Task: estimate the r²SCAN result for GaZnDy (Pnma, #62) (remark: 4f levels left out).
Answer: calculated VBM–CBM gap 0.00 eV

Task: estimate the r²SCAN result for VWC (P21212).
Answer: calculated VBM–CBM gap 0.00 eV